Computed values

Task: estimate the r2SCAN meta-GGA result for SnSSe [P2/m].
Answer: calculated smallest direct gap 1.328 eV

Q: What does BEEF-vdW give for Cu2Al4AsPSe4 [C222]?
A: The volume is 22.5 Å³ per atom.